Simulation summary

According to HSE06, ScPtCu in I4mm has a calculated band gap of 0.00 eV.